Computed values

Formula; Space group; Theory; Result
Bi2Pb2Te4S; P-3m1; AMSET without the carriers' screening of phonons (r²SCAN's bands fitted to HSE06's, with spin-orbit coupling); "POP share of the total electron scattering rate at 600 K (pure crystal) 93 %; n-type power factor anisotropy at 600 K (AMSET, best-axis peak over worst-axis value at the same doping) 1.4; n-type PF_max at 600 K (AMSET, best axis) 29.7 μW/(cm K²); AMSET n-type conductivity at 600 K for n = 10¹⁹ cm⁻³ 109 S/cm; μ_n from AMSET at 600 K and 10¹⁹ electrons/cm³ 64 cm² V⁻¹ s⁻¹"
GaNb8C4; C2/m; DFT (r2SCAN); "mass density 7.72 g/cm^3; signed distance to the hull of all other phases (positive above) 82 meV atom⁻¹; cohesive energy E_c 7.05 eV per atom; Fermi-level density of states 0.50 per eV per atom"